Computed values

## VPtSe4 (P2/m), at 1 GPa
r²SCAN+rVV10 results
net magnetic moment μ: 0.22 μ_B/atom

## CdCuGe2O4 (P4mm)
rev-vdW-DF2 results
net magnetic moment μ: 0.11 μ_B/atom